Simulation summary

Formula & Symmetry & System & Method & Result \\
\hline
orthorhombic TiYAl2O6 & Imm2 & - & HSE & net spin moment 0.1 Bohr magnetons per atom \\
SnSi3CGe3 & Cm & +1% biaxial strain in the (100) plane & GGA-PBEsol & strain energy 2.416 meV per atom; ⟨σ∥⟩ (tension positive) 2.013 GPa \\
tetragonal ordered Sn1.5Ge0.5C & I-4m2 & - & GGA-PBE & DOS within ~0.2 eV of EF 0.125 states/eV per atom \\
trigonal ordered InSe0.5S0.5 & P-3m1 & - & DFT-LDA & conduction-band effective mass 0.07 m₀ \\